First-principles data

LAK run on Bi2Se3O10 [C2/c], Te substituting for Bi, 1 in 4 finished: total magnetization of the cell = 1 Bohr magnetons, maximum atom-resolved spin moment = 0.454 Bohr magnetons
DFT (PBEsol) run on NaTlS3 [Cm, monoclinic], phosphorus incorporated on the sulfur sublattice (next to 2 S), sublattice concentration 1/18 finished: total magnetization of the cell = 1 Bohr magnetons, maximum atom-resolved spin moment = 0.221 Bohr magnetons
DFT (PBEsol) run on Sr2PbO4-type dicadmium stannate, scandium incorporated on the tin sublattice, sublattice concentration 1/4 finished: total magnetization of the cell = 0.998 Bohr magnetons, maximum atom-resolved spin moment = 0.122 Bohr magnetons
DFT (r2SCAN) run on Sc3CoZn2 [P4/mmm], neutral Sc-on-Co antisite, 24-atom cell (remark: doubtful) finished: total magnetization of the cell = 0.356 Bohr magnetons
r²SCAN+D3(BJ)-ATM run on calcium metagermanate wollastonite [P-1, triclinic], sodium incorporated on the calcium sublattice (site 3 of 3), sublattice concentration 1/6 finished: total magnetization of the cell = 1 Bohr magnetons, maximum atom-resolved spin moment = 0.506 Bohr magnetons
DFT (r2SCAN) run on CsKZnSn [P21/m, monoclinic], neutral missing tin atom, calculated in a cell of 32 atoms finished: total magnetization of the cell = 0.000 Bohr magnetons, maximum atom-resolved spin moment = 0.021 Bohr magnetons
DFT (r2SCAN) run on CoTeI, neutral missing cobalt atom in a sheet, calculated in a cell of 36 atoms finished: total magnetization of the cell = 1 Bohr magnetons, maximum atom-resolved spin moment = 0.168 Bohr magnetons
r²SCAN+D3(BJ) run on BaH5O3Cl [P4/nmm, tetragonal], yttrium incorporated on the barium sublattice, sublattice concentration 1/4 finished: total magnetization of the cell = 0.969 Bohr magnetons, maximum atom-resolved spin moment = 0.377 Bohr magnetons
DFT (r2SCAN) run on Ba3ZnN2O [P4/mmm], Si substituting for N, 1 in 8 finished: total magnetization of the cell = 1 Bohr magnetons, maximum atom-resolved spin moment = 0.174 Bohr magnetons
DFT (PBEsol) run on Nb2Ir9Rh [P4/mmm, tetragonal], cobalt incorporated on the rhodium sublattice, sublattice concentration 1/4 (remark: doubtful) finished: total magnetization of the cell = 2.283 Bohr magnetons, maximum atom-resolved spin moment = 1.756 Bohr magnetons
DFT (LDA) run on YGaAl2N4 [Pm, monoclinic], neutral missing nitrogen atom (next to 3 Al), calculated in a cell of 32 atoms finished: total magnetization of the cell = 1 Bohr magnetons, maximum atom-resolved spin moment = 0.320 Bohr magnetons
DFT (r2SCAN) run on wurtzite zinc monosulfide [P63mc, hexagonal], boron incorporated on the zinc sublattice, sublattice concentration 1/18 (remark: doubtful) finished: total magnetization of the cell = 0.250 Bohr magnetons, maximum atom-resolved spin moment = 0.036 Bohr magnetons
PBEsol+U run on titanite-type CaAlSiO4F, nickel incorporated on the aluminum sublattice, sublattice concentration 1/6 finished: total magnetization of the cell = 3 Bohr magnetons, maximum atom-resolved spin moment = 2.064 Bohr magnetons
DFT (PBEsol) run on ZnVF5 [C2/c, monoclinic], oxygen incorporated on the fluorine sublattice (site 1 of 3), O doping level: 5% finished: total magnetization of the cell = 7 Bohr magnetons, maximum atom-resolved spin moment = 1.552 Bohr magnetons
DFT (PBEsol) run on MgFe2Pd9 [P4/mmm, tetragonal], ruthenium incorporated on the iron sublattice, sublattice concentration 1/8 (remark: doubtful) finished: total magnetization of the cell = 32.68 Bohr magnetons
DFT (PBEsol) run on AuCoO2 [P63/mmc], neutral Co-on-Au antisite, 32-atom cell (remark: doubtful: the moment doesn't fit the electron count, so bands are partly filled on this k-mesh) finished: total magnetization of the cell = 2.157 Bohr magnetons, maximum atom-resolved spin moment = 1.774 Bohr magnetons
PBEsol+SOC run on Sr2TiO3F2 [P4/nmm, tetragonal], vanadium incorporated on the titanium sublattice, V doping level: 25% finished: total magnetization of the cell = 0.998 Bohr magnetons, maximum atom-resolved spin moment = 0.862 Bohr magnetons, max. abs. orbital moment on a single atom = 0.025 Bohr magnetons
r²SCAN+D3(BJ)-ATM run on digallium pentatelluride [I4/m, tetragonal], vanadium incorporated on the gallium sublattice, sublattice concentration 1/8 finished: total magnetization of the cell = 2 Bohr magnetons, maximum atom-resolved spin moment = 2.096 Bohr magnetons
r²SCAN+rVV10 run on Ba2LaRuO6 [R-3, rhombohedral], neutral interstitial cobalt atom, calculated in a cell of 30 atoms (remark: not the ground state) finished: total magnetization of the cell = 8 Bohr magnetons, maximum atom-resolved spin moment = 1.554 Bohr magnetons
rVV10 run on Mg2TeCl2 [R-3m, rhombohedral], antimony incorporated on the tellurium sublattice, Sb doping level: 14.3% (remark: doubtful: the moment doesn't fit the electron count, so bands are partly filled on this k-mesh) finished: total magnetization of the cell = 0.556 Bohr magnetons, maximum atom-resolved spin moment = 0.123 Bohr magnetons
PBEsol+U run on tetragonal dimagnesium titanate, vanadium incorporated on the magnesium sublattice (6-fold site), sublattice concentration 1/8 finished: total magnetization of the cell = 3 Bohr magnetons, maximum atom-resolved spin moment = 2.469 Bohr magnetons
DFT (LDA) run on FeSi2 [Cmce], Li substituting for Fe (site 1 of 2), 1 in 8 (remark: doubtful) finished: total magnetization of the cell = 0.494 Bohr magnetons, maximum atom-resolved spin moment = 0.091 Bohr magnetons
DFT (PBEsol) run on dirhodium trioxide(II), phosphorus incorporated on the oxygen sublattice (site 1 of 2), sublattice concentration 1/24 (remark: doubtful: the moment doesn't fit the electron count, so bands are partly filled on this k-mesh) finished: total magnetization of the cell = 0.703 Bohr magnetons, maximum atom-resolved spin moment = 0.076 Bohr magnetons
DFT (PBEsol) run on BaNpP2O8 [C2/c, monoclinic], neutral missing neptunium atom, calculated in a cell of 48 atoms finished: total magnetization of the cell = 5 Bohr magnetons, maximum atom-resolved spin moment = 1.715 Bohr magnetons
BLYP run on Ba2CuAuO4 [P4/mmm], neutral Cu vacancy, 32-atom cell (remark: doubtful) finished: total magnetization of the cell = 0.050 Bohr magnetons
DFT (PBEsol) run on tetragonal strontium hafnium oxide [I4/mcm, tetragonal], tantalum incorporated on the strontium sublattice, sublattice concentration 1/8 finished: total magnetization of the cell = 3.001 Bohr magnetons, maximum atom-resolved spin moment = 1.674 Bohr magnetons
r²SCAN+D3(BJ) run on HfZrSe3Te [C2/m, monoclinic], neutral missing selenium atom (next to 2 Hf and 1 Zr), calculated in a cell of 36 atoms (remark: doubtful: the moment doesn't fit the electron count, so bands are partly filled on this k-mesh) finished: total magnetization of the cell = 0.508 Bohr magnetons, maximum atom-resolved spin moment = 0.056 Bohr magnetons
LDA+U run on CdI2-type nickel(IV) oxide, beryllium incorporated on the nickel sublattice, sublattice concentration 1/9 finished: total magnetization of the cell = 1.906 Bohr magnetons, maximum atom-resolved spin moment = 0.245 Bohr magnetons
TASK run on TaNbO5 [C2, monoclinic], nitrogen incorporated on the oxygen sublattice (site 2 of 6), N doping level: 10% finished: total magnetization of the cell = 0.996 Bohr magnetons, maximum atom-resolved spin moment = 0.624 Bohr magnetons
hybrid DFT (HSE06) run on Fe6Ga2N [P4/mmm], S substituting for N, 1 in 4 finished: total magnetization of the cell = 63.31 Bohr magnetons, maximum atom-resolved spin moment = 3.000 Bohr magnetons
DFT (r2SCAN) run on Rb2Cu2TiS4 [P42/mcm, tetragonal], phosphorus incorporated on the sulfur sublattice, P doping level: 6.25% finished: total magnetization of the cell = 1.002 Bohr magnetons, maximum atom-resolved spin moment = 0.213 Bohr magnetons
DFT (LDA) run on BaMgS2O8 [R-3, rhombohedral], neutral missing sulfur atom, calculated in a cell of 48 atoms finished: total magnetization of the cell = 6 Bohr magnetons, maximum atom-resolved spin moment = 1.475 Bohr magnetons